Computed values

Na2SrMnV2O8 (P2_1/c); r²SCAN+U; elastic modulus c11: 130 GPa; elastic modulus c12: 40.3 GPa; elastic modulus c13: 45.0 GPa; elastic modulus c22: 103 GPa; elastic modulus c23: 54.4 GPa; elastic modulus c33: 148 GPa
TaMo3 (Immm); r2SCAN meta-GGA; elastic modulus c11: 470 GPa; elastic modulus c12: 151 GPa; elastic modulus c13: 149 GPa; elastic modulus c22: 405 GPa; elastic modulus c23: 217 GPa; elastic modulus c33: 404 GPa
Y5Pd2Al4 (Pbam); r2SCAN meta-GGA; elastic modulus c44: 47.4 GPa; elastic modulus c55: 59.3 GPa; elastic modulus c66: 40.5 GPa
CuVS2 (R3m); r2SCAN meta-GGA; elastic modulus c11: 150 GPa; elastic modulus c12: 32.6 GPa; elastic modulus c13: 61.1 GPa; elastic modulus c33: 268 GPa; elastic modulus c44: 50.8 GPa; elastic modulus c14: 10.8 GPa
Mn4RhS8 (C2/m); r2SCAN meta-GGA; elastic modulus c46: -3.3 GPa
La2Mg4FeCu (Amm2); r2SCAN meta-GGA; elastic modulus c11: 70.6 GPa; elastic modulus c12: 43.7 GPa; elastic modulus c13: 22.8 GPa; elastic modulus c22: 61.0 GPa; elastic modulus c23: 34.2 GPa; elastic modulus c33: 79.6 GPa
mercury(II) orthoborate (Hg3(BO3)2) (R-3c); r²SCAN+rVV10; elastic modulus c11: 140 GPa; elastic modulus c12: 61.4 GPa; elastic modulus c13: 41.1 GPa; elastic modulus c33: 36.8 GPa; elastic modulus c44: 13.5 GPa; elastic modulus c14: 10.1 GPa
MgTiCu4 (P4/mmm); r2SCAN meta-GGA; elastic modulus c11: 135 GPa; elastic modulus c12: 130 GPa; elastic modulus c13: 86.3 GPa; elastic modulus c33: 159 GPa; elastic modulus c44: 70.2 GPa; elastic modulus c66: 107 GPa